Simulation summary

| Formula | Symmetry | Functional | Result |
|---|---|---|---|
| LiRa<sub>2</sub>RuO<sub>6</sub> | Fm-3m, No. 225 | r2SCAN | nearest neighbours (Ru–O) 1.89 Å; nearest neighbours (Li–O) 2.22 Å; nearest neighbours (Ra–O) 2.91 Å |
| Au2MnIn | Fm-3m | r2SCAN | shear modulus 16.2 GPa; Young's modulus 46.5 GPa; Poisson ratio 0.43; density 13 g/cm³; hydrostatic bulk modulus 113 GPa; universal anisotropy index 28 |